Calculated properties

Task: estimate the rev-vdW-DF2 result for SiF4(ads) on TaSi2(10-12) with Si termination.
Answer: longest fluorine-silicon bond length in the adsorbate 1.58 Å